DFT results

SCAN run on CaF2-type platinum dialuminide, substitutional Pb impurity at the Al site (PbAl), substitution level 1/16 (remark: doubtful: it includes the strain energy of another functional's geometry) finished: substitution energy = 2.29 eV